First-principles data

| crystal | space group | functional | result |
|---|---|---|---|
| zinc beryllium selenide (ZnBeSe2) | I-42d, No. 122 | r2SCAN+rVV10 | calculated density 4.93 g/cm3; energy above the lowest-energy combination of other phases 9 meV atom⁻¹; atomisation energy per atom 3.62 eV/atom |
| bismuth vanadium telluride (Bi2VTe5) | C2/m, No. 12 | r2SCAN+rVV10 | calculated density 7.16 g/cm3; energy above the lowest-energy combination of other phases 42 meV atom⁻¹; atomisation energy per atom 3.15 eV/atom |
| Fe2AgGe | I4/mmm | r²SCAN | calculated density 8.18 g/cm3; energy above the lowest-energy combination of other phases 204 meV atom⁻¹; atomisation energy per atom 3.87 eV/atom; N(E_F) 0.28 per eV per atom |
| BaSr2Mn4Hg2As4 | I4/mmm, No. 139 | r²SCAN | calculated density 6.60 g/cm3; energy above the lowest-energy combination of other phases 22 meV atom⁻¹; atomisation energy per atom 3.23 eV/atom; N(E_F) 0.27 per eV per atom |